| compound | case | functional | remark | ¹³⁹La Fermi contact hyperfine coupling [MHz] | anisotropic ¹³⁹La hyperfine coupling constant b (A∥ = a + 2b) [MHz] |
|---|---|---|---|---|---|
| A-type La2O3 | N-Hf pair (NO–HfLa), charge +1, spin 1/2, on the O site with 6 La at a mean 2.73 Å, about C1 symmetry, nucleus: La with 6 O at 2.36 to 2.77 Å and 1 N at 2.65 Å, 2.65 Å from the atom with the most spin | PBEsol on HSE06 geometries | this charge is never the stable one; the isotropic part lacks core polarization | 110 | 42.6 |